First-principles data

Within HSE06-D3//r²SCAN+rVV10, EtOH adsorbed on amorphous SiO2 with 4.1 OH per nm² (coverage 0.69 per nm², intact) (remark: the same calculation in r2SCAN+rVV10 missed its lab check; one small patch, and a learned potential made the glass; the surface is metastable, as it has a lower form) is found to have an adsorbate binding energy E_b (more negative = stronger binding) of -1.01 eV.